Calculated properties

## anatase-phase TiO2 in which 1 Bi and 1 Ta replace Ti atoms in a cell of 8 formula units, stress-free P1 structure, lowest-energy arrangement identified, parent anatase axes, a ≤ b
GGA-PBEsol results
remark: the same calculation in PBEsol on the r2SCAN+rVV10 structure missed its lab check
high-frequency dielectric constant along a: 6.47
bb component of the electronic dielectric tensor: 6.33
c-axis electronic dielectric constant: 5.98

## LaAlO3 perovskite, (001) film at +1% biaxial strain, space group Imma, pseudocubic axes a ≤ b
DFT-LDA results
remark: the same calculation in PBEsol on the r2SCAN+rVV10 structure missed its lab check
high-frequency dielectric constant along a: 4.78
bb component of the electronic dielectric tensor: 4.78
c-axis electronic dielectric constant: 4.69

## anatase-phase TiO2 in which 1 Sc and 1 Ta replace Ti atoms in a cell of 16 formula units, lowest-energy configuration found, zero stress, space group Pmm2, ideal anatase axes a ≤ b
PBEsol on r2SCAN+rVV10 geometries results
remark: this method missed its lab check
high-frequency dielectric constant along a: 6.58
bb component of the electronic dielectric tensor: 6.55
c-axis electronic dielectric constant: 5.98

## (001) SrTiO3/BaZrO3 perovskite SL, 2 and 2 cation planes in turn, stress-free, space group Pc, pseudocubic axes a ≤ b
DFT-LDA results
remark: the same calculation in PBEsol on the r2SCAN+rVV10 structure missed its lab check
high-frequency dielectric constant along a: 5.13
bb component of the electronic dielectric tensor: 5.13
c-axis electronic dielectric constant: 5.38

## Zn-doped SrTiO3 perovskite (1 Zn replacing Sr per 8 f.u.), stress-free, space group Amm2, pseudocubic axes a ≤ b ≤ c
PBEsol on r2SCAN+rVV10 geometries results
remark: this method missed its lab check
high-frequency dielectric constant along a: 6.19
bb component of the electronic dielectric tensor: 5.76
c-axis electronic dielectric constant: 5.76

## anatase modification of TiO2, (001) thin film, +1% in-plane biaxial strain, I41/amd, ideal anatase cell setting with a ≤ b
PBEsol on r2SCAN+rVV10 geometries results
remark: this method missed its lab check
high-frequency dielectric constant along a: 6.89
bb component of the electronic dielectric tensor: 6.89
c-axis electronic dielectric constant: 6.36

## perovskite-type SrTiO3 with 2 Gd and 1 vacancy, both on the Sr sublattice, per 8 formula units, lowest arrangement found, stress-free, space group Pmm2, pseudocubic axes a ≤ b ≤ c
GGA-PBEsol results
remark: the same calculation in PBEsol on the r2SCAN+rVV10 structure missed its lab check
high-frequency dielectric constant along a: 6.06
bb component of the electronic dielectric tensor: 6.08
c-axis electronic dielectric constant: 5.21

## (001)-oriented TiO2/HfO2 superlattice in the rutile structure, 7 and 1 cation planes in turn, stress-free, space group Pmna, the ideal rutile cell's axes a ≤ b
PBEsol on r2SCAN+rVV10 geometries results
remark: this method missed its lab check
high-frequency dielectric constant along a: 6.80
bb component of the electronic dielectric tensor: 6.80
c-axis electronic dielectric constant: 8.05

## Ba-doped SrTiO3 perovskite (6 Ba replacing Sr per 8 f.u.), stress-free SQS, one configuration, sp. gr. Cm, pseudocubic c ≥ b ≥ a
PBEsol on r2SCAN+rVV10 geometries results
remark: this method missed its lab check
high-frequency dielectric constant along a: 6.08
bb component of the electronic dielectric tensor: 6.01
c-axis electronic dielectric constant: 6.01

## rutile TiO2 with 2 In for Ti and 2 interstitial Li in 8 formula units, lowest arrangement found, stress-free, space group C2, the ideal rutile cell's axes a ≤ b
DFT-LDA results
remark: the same calculation in PBEsol on the r2SCAN+rVV10 structure missed its lab check
high-frequency dielectric constant along a: 5.65
bb component of the electronic dielectric tensor: 5.76
c-axis electronic dielectric constant: 6.60

## SrTiO3 perovskite, (110) film at -3% biaxial strain, space group Imm2, pseudocubic axes a ≤ b
PBEsol on r2SCAN+rVV10 geometries results
remark: this method missed its lab check
high-frequency dielectric constant along a: 6.32
bb component of the electronic dielectric tensor: 6.32
c-axis electronic dielectric constant: 6.32

## perovskite SrTiO3 with 4 Ca for Sr in 8 formula units, one quasi-random cell, (001) film clamped to the lattice of LaNiO3, space group Pm, pseudocubic axes a ≤ b
PBEsol on r2SCAN+rVV10 geometries results
remark: this method missed its lab check; for one orientation of the dopants
high-frequency dielectric constant along a: 6.16
bb component of the electronic dielectric tensor: 6.20
c-axis electronic dielectric constant: 5.67

## (001)-oriented TiO2/SnO2 superlattice in the rutile structure, 5 and 1 cation planes in turn, stress-free, space group Cmcm, the ideal rutile cell's axes a ≤ b
GGA-PBEsol results
remark: the same calculation in PBEsol on the r2SCAN+rVV10 structure missed its lab check; the rutile cell can't hold a distortion that may lower it
high-frequency dielectric constant along a: 6.54
bb component of the electronic dielectric tensor: 6.54
c-axis electronic dielectric constant: 7.74

## CaTiO3 perovskite, (001) thin film at a biaxial misfit strain of 0%, Pnma symmetry, a ≤ b in pseudocubic notation
DFT-LDA results
remark: the same calculation in PBEsol on the r2SCAN+rVV10 structure missed its lab check
high-frequency dielectric constant along a: 6.30
bb component of the electronic dielectric tensor: 6.30
c-axis electronic dielectric constant: 6.30

## Zr-doped CaTiO3 perovskite (7 Zr replacing Ti per 8 f.u.), stress-free crystal modeled by one SQS with P-1 symmetry, pseudocubic lattice constants a ≤ b ≤ c
DFT-LDA results
remark: the same calculation in PBEsol on the r2SCAN+rVV10 structure missed its lab check
high-frequency dielectric constant along a: 4.80
bb component of the electronic dielectric tensor: 4.87
c-axis electronic dielectric constant: 4.90

## (111) SrTiO3/SrHfO3 perovskite SL, 2 and 2 cation planes in turn, stress-free, space group Pc, pseudocubic axes a ≤ b ≤ c
PBEsol on r2SCAN+rVV10 geometries results
remark: this method missed its lab check
high-frequency dielectric constant along a: 5.25
bb component of the electronic dielectric tensor: 5.27
c-axis electronic dielectric constant: 5.27